DFT results

formula & space group & method & mean Bader basin volume (Gd) [Å³] & mean Bader basin volume (Fe) [Å³] & mean Bader basin volume (Si) [Å³] \\
\hline
GdFeSi & P4/nmm & r²SCAN & 20.1 & 13.4 & 21.9 \\